Computed values

Q: What does hybrid DFT (HSE06) give for O interstitial near the Si$_{2}$N$_{2}$O–Si(001) interface (1.8 Å into the Si from interface 2, bonded to 2 Si at charge 0, bonded to 2 Si at charge -2) (remark: one site in one model; one charge is only metastable; this method missed its lab check; includes rebonding)?
A: The mass-weighted displacement ΔQ between the charge states (0/-1) is 11.6 amu^½ Å.

Q: What does HSE06 ΔSCF on r2SCAN geometries give for the germanium–nitrogen complex (Ge$_{\mathrm{Zr}}$–N$_{\mathrm{O}}$) in monoclinic zirconia (#14) (charge +3, on the O site with 3 Zr at 2.05 to 2.16 Å, atom: Ge with 4 O at 1.82 to 1.90 Å and 1 N at 1.89 Å, part of the defect) (remark: such values missed their lab check)?
A: The core-level Ge 2p binding-energy shift (relative to Ge on Zr's site at charge 0) is 0.70 eV.

Task: estimate the RPBE//rev-vdW-DF2 result for a SiCl$_{4}$ surface species on the mixed Ni–Si termination of NiSi(111) with cyclopentadienyl (Cp) preadsorbed at an areal density of 1.9 nm⁻² (1.54 nm² cell) (remark: the same calculation in rev-vdW-DF2 missed its lab check on clean surfaces).
Answer: adsorption energy (negative if bound) 0.22 eV

Task: estimate the r2SCAN ΔSCF on r2SCAN+rVV10 geometries result for a Ge atom (in GeH3O3; bonded to 2 H and O, and to O of the surface) of the adsorbed product of the step O-GeH3* + O3 → O-GeH2(OOOH)* (earlier: Ge2H6 binds at O-H and loses GeH3 as GeH4; GeH3 = germyl) on (101) face of alpha-cristobalite SiO$_{2}$ carrying 4.9 hydroxyls per square nanometre as single silanols (coverage 0.61 per nm²) (remark: not checked against measurements; a 3p hole stands in for the 3d one; the product may have lower forms).
Answer: core-level Ge 3d5/2 binding-energy shift (relative to Ge bonded to 3 H and Ge in gaseous Ge2H6) 1.28 eV, initial-state part of the Ge 3d5/2 shift (relative to Ge bonded to 3 H and Ge in gaseous Ge2H6) 1.63 eV and final-state (screening) part of the Ge 3d5/2 shift (relative to Ge bonded to 3 H and Ge in gaseous Ge2H6) -0.35 eV

Q: What does r2SCAN+rVV10 on rescaled rev-vdW-DF2 geometries give for one Mg atom filling a single Ti vacancy 5.1 Å beneath the Si/Ti-terminated (210) facet of TiSi (axes b < c < a) (remark: the same calculation in rev-vdW-DF2 missed its lab check on pure metals)?
A: The substitution energy (Mg taken from solid Mg, Ti returned to solid Ti) is 2.46 eV.

Task: estimate the optB88-vdW//rev-vdW-DF2 result for the surface reaction SiH$_{3}$N(CH$_{3}$)$_{2}$* → SiH$_{2}$N(CH$_{3}$)$_{2}$* + H* on silicon-terminated TaSi$_{2}$(10$\bar{1}$2) precovered with 7.9 CH$_{3}$O/nm² (1.53 nm² cell) (remark: the same calculation in rev-vdW-DF2 missed its lab check on clean surfaces' barriers; the surface itself rearranges; the layer rearranges into a lower form than its reference; an adsorbed state may be short-lived; it may split as it lands; the layer has a lower arrangement that the search missed; counts from the reactant's rearranged layer; the top may be too high, as its layer is in a higher form than the reactant's; the search may have missed a lower arrangement of the layer; may include a further rebuilding of the surface).
Answer: activation barrier from the adsorbed reactant 1.46 eV

Q: What does DD-r2SCAN give for Ca on Ga's site next to interstitial H in β-Ga2O3 (C2/m) (on the Ga site with 6 O neighbours at a mean 2.00 Å, net spin 1 μB at charge +1 and 0 μB at charge 0) (remark: the carrier changes its orbital on the way; the host also self-traps holes; from an extrapolated curve; such barriers missed their lab check, and real ones can be far lower)?
A: The classical capture barrier from the configuration-coordinate curves (hole capture at charge 0) is 0.00 eV.

Q: What does r2SCAN ΔSCF on r2SCAN+rVV10 geometries give for a C atom (bonded to H and 2 C, and to Hf of the surface) of intact adsorbed MgCp2 on fluorinated monoclinic HfO2(-111), with 18.3 F per nm² (coverage 0.76 per nm²) (remark: its lab check passed, but had no case like this; the surface is metastable, as it has a lower form; partly dissociated, with a bond stretched by over 18%; a bond of the surface opens)?
A: The core-level C 1s binding energy (from the vacuum level of the adsorbate-free surface, calibrated to one measured line) is 291.23 eV.

Q: What does DFT (r2SCAN) give for a Zn atom (neighbours O at 1.90, 1.90, 1.98 and 2.28 Å; nearest metal Ga at 2.92 Å; 2.72 Å from the defect) at interstitial H (charge +1; as a hydroxyl; nearest metals Ga at 2.4 Å, Zn at 2.5 Å, Zn at 2.5 Å, Zn at 2.7 Å and Zn at 2.7 Å) in amorphous Ga-Zn oxide (Ga:Zn = 1:2) (remark: not checked against measurements; a learned potential made the glass; includes a lasting rearrangement of the glass; without the cell's charged background, about 0.2 eV higher per unit of positive charge; with the core hole its sign may differ)?
A: The initial-state Zn 1s binding-energy shift (relative to its element's mean in the defect-free film) is -0.16 eV and the initial-state Zn 1s binding-energy shift (relative to the same atom without the defect) is -0.42 eV.

Task: estimate the ωB97X-D3(BJ) result for the transition state for gas-phase ligand exchange between SiH(CH$_{3}$)$_{3}$ and SiCl(CH$_{3}$)$_{3}$ to give SiHCl(CH$_{3}$)$_{2}$ and Si(CH$_{3}$)$_{4}$ (singlet path, step 1 of 2).
Answer: magnitude of the imaginary frequency 185 cm-1, H-Si distance (additional bond between the two reactants) 1.91 Å, H-Si Mayer bond order (additional bond between the two reactants) 0.17, H-Cl distance (additional bond between the two reactants) 1.99 Å, H-Cl Mayer bond order (additional bond between the two reactants) 0.19 and total Hirshfeld charge on the first reactant's atoms 0.16 e

Q: What does HSE06 on r2SCAN geometries give for an O atom (bonded to 1 In and 3 Zn; 3.93 Å from the defect) at interstitial H (charge -1; as a hydroxyl; nearest metals Zn at 2.3 Å, In at 2.4 Å, Zn at 2.5 Å, Zn at 2.6 Å and In at 3.1 Å) in indium zinc oxide (amorphous, 1 In per 2 Zn) (remark: such values missed their lab check; a learned potential made the glass; it may ionize in a larger cell; metals trap two of the electrons, and in HSE06 such forms are almost never as stable as charge +1; includes a lasting rearrangement of the glass)?
A: The quadrupole coupling C_Q of ¹⁷O is -2.87 MHz.

Task: estimate the DFT (r2SCAN) result for a freestanding 0.62-nm-thick (110)-oriented thin film of cubic CoSi (cobalt monosilicide) (#198) (12 atomic layers, both faces Si-terminated and cut 0.58 Å above the next Co/Si layer, with 3.7 N atoms/nm² adsorbed in an ordered layer on the top face, 300 K, current along [001], by projection on atomic spheres) (remark: magnetic here, unlike the bulk, perhaps spuriously; functionals differ widely on its moments; the adsorbed layer is unstable against desorbing as molecules).
Answer: share of the ballistic conductance (layer 6 from the top, Si) 1.2 %, share of the ballistic conductance (layer 7 from the top, Si) 1.0 %, share of the ballistic conductance (layer 8 from the top, Co/Si) 10.1 %, share of the ballistic conductance (layer 9 from the top, Co) 10.7 %, share of the ballistic conductance (layer 10 from the top, Co) 6.4 % and share of the ballistic conductance (layer 11 from the top, Co/Si) 19.5 %

Q: What does detailed balance with unit sticking on r2SCAN+rVV10//rev-vdW-DF2 give for cyclo[CH2CH2CH2CH2CH2CH2] adsorbed on Al/Ru-terminated RuAl(110) (remark: the same calculation in rev-vdW-DF2 missed its lab check on binding energies; the slab's lower magnetic state isn't used)?
A: The log10 of the desorption rate constant in s⁻¹ (200 °C) is 6.8, the log10 of the desorption rate constant in s⁻¹ (300 °C) is 8.3 and the log10 of the desorption rate constant in s⁻¹ (400 °C) is 9.3.

Task: estimate the HSE06 on r2SCAN geometries result for an O atom (bonded to 2 In and 1 Zn; 3.06 Å from the defect) at an O vacancy with one H 3.4 Å away (charge -1; as H on metal; the missing O was bonded to 3 In and 1 Zn; the metals nearest to the vacant site are Ga at 1.6 Å, In at 1.7 Å, In at 2.4 Å, Zn at 3.0 Å and In at 3.6 Å) in amorphous indium gallium zinc oxide with an atomic ratio of In:Ga:Zn = 2:1:1 (remark: such values missed their lab check; a learned potential made the glass; metals trap two of the electrons, and in HSE06 such forms are almost never as stable as charge +1).
Answer: quadrupole coupling C_Q of ¹⁷O 4.43 MHz

Task: estimate the r2SCAN+rVV10//rev-vdW-DF2 result for CH$_{3}$NCH$_{2}$(a) → CH$_{3}$NCH(a) + H(a) on the Si-terminated (110) face of Mo$_{5}$Si$_{3}$ (remark: the same calculation in rev-vdW-DF2 missed its lab check; the barrier may be too low, as DFT didn't follow the whole path).
Answer: activation barrier from the adsorbed reactant 1.23 eV and energy of the transition state relative to the gas-phase reactant -1.23 eV

Task: estimate the rev-vdW-DF2//r2SCAN+rVV10 result for reconstructed hydroxylated tetragonal SrTiO$_{3}$(001) with SrO termination, μ2-OH bridging two Sr plus lattice OH, after adsorption of 5.0 HF/nm² (1.21 nm² cell) (remark: a rebuilt layer, which a real surface needn't reach).
Answer: shift of the vacuum level from the unmodified surface (against the potential deep in the slab) 0.82 eV

Task: estimate the r2SCAN+rVV10 result for a Si dangling bond (backed by three Si, a centre of the Pb family) near the interface of SiO$_{2}$ layer on Si(001) (model no. 4) (1.3 Å into the Si from interface 1, total charge 0, reaction: Si• + H2 → Si-H + H) (remark: one path at one site in one model; the same calculation in HSE06 missed its lab check).
Answer: reaction energy from separated reactants to separated products 1.20 eV

Q: What does r2SCAN ΔSCF on r2SCAN+rVV10 geometries give for a Si atom (bonded to 4 W of the surface) of reacted SiI4 (split into Si (on W) and 4 × I (on W)) on bare W(110) slab (coverage 0.88 per nm²) (remark: not checked against measurements; other products may be lower)?
A: The core-level Si 2p3/2 binding-energy shift (relative to Si bonded to 4 I in gaseous SiI4, after adding the adsorbate-free surface's work function) is -5.88 eV, the initial-state part of the Si 2p3/2 shift (relative to Si bonded to 4 I in gaseous SiI4, after adding the adsorbate-free surface's work function) is -3.13 eV and the final-state (screening) part of the Si 2p3/2 shift (relative to Si bonded to 4 I in gaseous SiI4, after adding the adsorbate-free surface's work function) is -2.75 eV.

Task: estimate the DFT (r2SCAN) result for the H-decorated V_N near the interface between Al$_{2}$O$_{3}$ and GaN(0001) (0.9 Å into the GaN from interface 2, the N face, (000-1), of GaN against Al2O3) (remark: one site in one model; a lower state of another sort isn't counted; the passivant doesn't stay bonded at the defect; an unsure charge correction; not checked against measurements).
Answer: binding energy (positive if bound) relative to interstitial H 5.1 Å into the GaN (Fermi level at the VBM of GaN) 1.22 eV

Q: What does r2SCAN+rVV10 give for the reaction Si-C + CH3OH → Si-OCH3 + H-C of one molecule with one Si-C bond in amorphous Si$_{40}$O$_{40}$N$_{18}$C$_{10}$H$_{14}$ cell representing SiOCN with 11 at.% H (at one 1.88 Å bond picked as typical, with the attacked Si bonded to 2 O, 1 N and 1 C, and the leaving C to 2 H and 2 Si at angles of 106°, 106° and 129° to the bond) (remark: barely checked against measurements; the glass is a bond-switching model; probably about 0.2 eV too low, to judge by coupled cluster on molecules)?
A: The transition-state energy (relative to the free gas and the empty glass) is 1.84 eV and the activation barrier (from the molecule's lowest state beside the bond) is 1.87 eV.

Task: estimate the PBEsol ΔSCF on HSE06 geometries result for a Si atom (bonded to 4 O at 1.61 to 1.66 Å; bonded to the added O; 0.9 Å into the amorphous SiO2 from the interface) at interstitial O (charge -2; 0.3 Å into the amorphous SiO2 from the interface) in a stack of all-amorphous HfO$_{2}$-on-SiO$_{2}$ stack (remark: atoms' shifts narrowly missed their lab check; one small model of the interface; includes a wider rearrangement of the stack; atoms move off their sites; the frozen core made Si's shifts 12% too large in test molecules).
Answer: core-level Si 2p binding-energy shift (relative to the same atom without the defect) -0.41 eV, initial-state part of the Si 2p shift (relative to the same atom without the defect) -0.45 eV and final-state (screening) part of the Si 2p shift (relative to the same atom without the defect) 0.04 eV

Task: estimate the r2SCAN+rVV10 result for polar orthorhombic (Pca21) Hf0.5Zr0.5O2 with Ce on 12.5% of the cation sites ((111) film at +2% biaxial strain, one quasi-random Hf14Zr14Ce4O64 cell, lowest unconstrained path found for polarization reversal in 32 formula units) (remark: not checked against measurements).
Answer: switching barrier 19.3 meV per formula unit

Q: What does HSE06-D3(BJ)//r2SCAN+rVV10 give for the reaction SiH2Cl2(g) → SiH2Cl* + Cl* (dissociative adsorption; SiH2Cl goes to the In adatom and Cl to the In rest atom) at an adatom and the nearest rest atom (bare In and bare In) on clean InN(0001)-(2×2) with In adatoms (1.30 nm² cell) (remark: not checked against measurements)?
A: The adsorption energy before reaction (negative if bound) is -0.78 eV.

Q: What does binary-encounter-Bethe (BEB) theory on G0W0 levels//ωB97X-D3(BJ) give for gaseous GaMe2(OH2) (name: aquadimethylgallium) (remark: not checked against measurements)?
A: The electron-impact ionization rate coefficient (Maxwellian electrons, kT = 2 eV) is 1e-15 m³/s, the electron-impact ionization rate coefficient (Maxwellian electrons, kT = 3 eV) is 5e-15 m³/s, the electron-impact ionization rate coefficient (Maxwellian electrons, kT = 5 eV) is 2.4e-14 m³/s and the electron-impact ionization rate coefficient (Maxwellian electrons, kT = 10 eV) is 1e-13 m³/s.